DFT results

Calculations on an In atom (bonded to 5 O; to 6 O without the defect; 2.66 Å from the defect) at an O vacancy holding one H (charge -1; as H on metal; the missing O was bonded to 3 In and 1 Ga; nearest metals Ga at 2.0 Å, Ga at 2.2 Å, In at 2.3 Å, In at 2.3 Å and In at 2.9 Å) in InGaZnO<sub>4</sub> with an amorphous structure with r²SCAN (remark: such values missed their lab check, which had only other elements; a learned potential made the glass; metals trap two of the electrons, and in HSE06 such forms are almost never as stable as charge +1; includes a lasting rearrangement of the glass) yield a quadrupole coupling C_Q of ¹¹⁵In of 247 MHz and a field-gradient asymmetry η of 0.12.